Calculated properties

La2AsSb [R-3m], Bi-for-Sb substitution (Bi_Sb), on 1 of 7 sublattice sites by HSE06 → electronic density of states near the Fermi level (within about 0.4 eV) 0.088 states/eV per atom
Sr5Cu3 [Fmmm], Ag-for-Cu substitution (Ag_Cu) (site 3 of 3), on 1 of 12 sublattice sites by HSE06 → electronic density of states near the Fermi level (within about 0.4 eV) 0.586 states/eV per atom
Nb2Pd4InGa [Pmmm] by r2SCAN → electronic density of states near the Fermi level (within about 0.4 eV) 0.617 states/eV per atom
Hf5Zr3C8 [P3m1], neutral C vacancy (V_C) (site 8 of 8), 48-atom supercell by r2SCAN+SOC → electronic density of states near the Fermi level (within about 0.4 eV) 0.224 states/eV per atom
Ti2As [P31m] by r2SCAN → electronic density of states near the Fermi level (within about 0.4 eV) 0.941 states/eV per atom
Zr2Ti2CuAg [Pm] by vdW-DF-C09 → electronic density of states near the Fermi level (within about 0.4 eV) 0.861 states/eV per atom
SnGe6 [R-3m], neutral Ge-on-Sn antisite, 42-atom cell by EV93 → electronic density of states near the Fermi level (within about 0.4 eV) 0.034 states/eV per atom
Y3O [P6_322], neutral native O interstitial (O_i), 24-atom supercell by r2SCAN+SOC → electronic density of states near the Fermi level (within about 0.4 eV) 1.024 states/eV per atom
Rh3NiB2 [C2/m], neutral Ni vacancy (V_Ni), 36-atom supercell by PBEsol → electronic density of states near the Fermi level (within about 0.4 eV) 0.678 states/eV per atom
VNi7 [Amm2] by WC → electronic density of states near the Fermi level (within about 0.4 eV) 1.589 states/eV per atom
YSc2Zn [P4mm] by HSEsol → electronic density of states near the Fermi level (within about 0.4 eV) 0.991 states/eV per atom
Sc4PAsSb2 [P2/m], Sn-for-As substitution (Sn_As), on 1 of 4 sublattice sites by r2SCAN+SOC → electronic density of states near the Fermi level (within about 0.4 eV) 0.222 states/eV per atom
TiTa2NiSi4 [Pmm2], Mo substituting for Ti, 1 in 4 by N12 → electronic density of states near the Fermi level (within about 0.4 eV) 0.548 states/eV per atom
VHf2S6 [P-31m] by rVV10 → electronic density of states near the Fermi level (within about 0.4 eV) 0.431 states/eV per atom, spin polarization P close to the Fermi level 85.74 %, maximum spin magnetic moment on a single atom 1.075 Bohr magnetons
Ta2Si [I4/mcm] by HSE06 → electronic density of states near the Fermi level (within about 0.4 eV) 0.415 states/eV per atom
HfZr3STe7 [P3m1], Lu-for-Hf substitution (Lu_Hf), on 1 of 4 sublattice sites by rev-vdW-DF2 → electronic density of states near the Fermi level (within about 0.4 eV) 0.259 states/eV per atom
MgY3N [Pm-3m], neutral Y vacancy (V_Y), 40-atom supercell by AM05 → electronic density of states near the Fermi level (within about 0.4 eV) 0.890 states/eV per atom
TaNbCN [P3m1], neutral Ta vacancy (V_Ta) (next to 3 C and 3 N), 48-atom supercell by rev-vdW-DF2 → electronic density of states near the Fermi level (within about 0.4 eV) 0.363 states/eV per atom
Zr4Ag3AuZn8 [Imm2] by r2SCAN → electronic density of states near the Fermi level (within about 0.4 eV) 0.465 states/eV per atom, ZrAuZn2–ZrAgZn2 mixing energy (Cmcm endmembers as reference) 1.482 meV per atom
Nb2W2S7Se [P1], Te-for-S substitution (Te_S) (site 6 of 7), on 1 of 28 sublattice sites by GFN1-xTB (tight binding) → electronic density of states near the Fermi level (within about 0.4 eV) 0.759 states/eV per atom
TaMn3 [P3m1], neutral Mn vacancy (site 2 of 5), 36-atom cell by PBEsol (remark: not the ground state) → electronic density of states near the Fermi level (within about 0.4 eV) 1.291 states/eV per atom, spin polarization P close to the Fermi level -2.00 %, total magnetic moment per cell 10.37 Bohr magnetons, maximum spin magnetic moment on a single atom 2.866 Bohr magnetons
V3Ga2N [P4_132], P-for-N substitution (P_N), on 1 of 4 sublattice sites by AM05 → electronic density of states near the Fermi level (within about 0.4 eV) 0.681 states/eV per atom
Ca2Pt6Pd2P [Cm], Ag substituting for Pt (8-fold site), 1 in 18 by PBEsol → electronic density of states near the Fermi level (within about 0.4 eV) 0.486 states/eV per atom
HfNb3V2N6 [P3m1] by HSE12s → electronic density of states near the Fermi level (within about 0.4 eV) 0.220 states/eV per atom
TiW7 [Im-3m], neutral W vacancy (V_W) (next to 8 W), 32-atom supercell by HSE06 → electronic density of states near the Fermi level (within about 0.4 eV) 0.459 states/eV per atom
LaPdP [P6_3/mmc], Ca-for-La substitution (Ca_La), on 1 of 8 sublattice sites by OFR2 (remark: doubtful) → electronic density of states near the Fermi level (within about 0.4 eV) 0.212 states/eV per atom
PtSeTe [P3m1], neutral Se vacancy (V_Se) (site 2 of 4), 36-atom supercell by r2SCAN+rVV10 → electronic density of states near the Fermi level (within about 0.4 eV) 0.370 states/eV per atom
YPt2Si [Pnma], Al-for-Si substitution (Al_Si), on 1 of 8 sublattice sites by r2SCAN → electronic density of states near the Fermi level (within about 0.4 eV) 0.349 states/eV per atom
Nb3Mo3CoAl [R3], Au-for-Co substitution (Au_Co), on 1 of 4 sublattice sites by PBEsol → electronic density of states near the Fermi level (within about 0.4 eV) 1.054 states/eV per atom, spin polarization P close to the Fermi level -0.29 %, total magnetic moment per cell 4.945 Bohr magnetons, maximum spin magnetic moment on a single atom 0.970 Bohr magnetons
La5InTe4 [I4/m] by HSE06 → electronic density of states near the Fermi level (within about 0.4 eV) 0.379 states/eV per atom
Mg14ZrAl [Amm2], Pb-for-Mg substitution (Pb_Mg) (site 5 of 7), on 1 of 28 sublattice sites by PBEsol → electronic density of states near the Fermi level (within about 0.4 eV) 0.483 states/eV per atom
CaAgNi4 [I-4m2] by PBEsol → electronic density of states near the Fermi level (within about 0.4 eV) 1.094 states/eV per atom, polycrystalline shear modulus in the Voigt-Reuss-Hill approximation 65.34 GPa, E_VRH 169.3 GPa, isotropic Poisson ratio (VRH) 0.295, longitudinal wave velocity of the polycrystalline aggregate 5.359 km/s, transverse sound velocity vt of the polycrystalline aggregate 2.888 km/s